Computed values

AlF6K2Na (space group Fm-3m), under biaxial strain of +1.5% in the (111) plane, other dimensions fixed by GGA-PBE → electron band mass 0.54 m_e
Al3GaO6 (space group R-3), (0001) plane strained biaxially by +2% by GGA-PBEsol → electron band mass 0.36 m_e